Calculated properties

1. amorphous indium gallium zinc oxide with an atomic ratio of In:Ga:Zn = 3:1:1, Ga atom (bonded to 5 O; to 6 O without the defect; 2.24 Å from the defect) at an O vacancy holding two H (charge +2; as one H on metal and a hydroxyl; the missing O was bonded to 1 In and 2 Ga; nearest metals Ga at 1.9 Å, Ga at 2.2 Å, In at 2.8 Å, In at 3.4 Å and In at 3.5 Å): DFT-r2SCAN (remark: such values missed their lab check; a learned potential made the glass) quadrupole coupling C_Q of ⁷¹Ga 21.6 MHz, field-gradient asymmetry η 0.64